{"formula": "gamma-SeO2", "case": "-3% (001) biaxial strain, out-of-plane dimension fixed", "xc": "rev-vdW-DF2", "energy difference ΔE with respect to the unstrained lattice [meV per atom]": 9.364, "mean in-plane normal stress in the tension-positive convention [GPa]": -3.369}
{"formula": "Cu2Pd6B", "sg": "Fm-3m", "case": "+2% (001) biaxial strain", "xc": "MACE-MPA-0 (machine-learned potential)", "energy difference ΔE with respect to the unstrained lattice [meV per atom]": 4.863, "mean in-plane normal stress in the tension-positive convention [GPa]": 2.546}
{"formula": "WS2", "case": "sheet, +0.5% biaxial strain in its plane", "xc": "DFT-PBEsol", "energy difference ΔE with respect to the unstrained lattice [meV per atom]": 0.680, "mean in-plane 2D stress (positive = tensile) [N/m]": 0.914}
{"formula": "Sn5STe4", "sg": "R-3m", "case": "+2% (10-10) biaxial strain", "xc": "SevenNet-0 (machine-learned potential)", "energy difference ΔE with respect to the unstrained lattice [meV per atom]": 3.788, "mean in-plane normal stress in the tension-positive convention [GPa]": 1.035}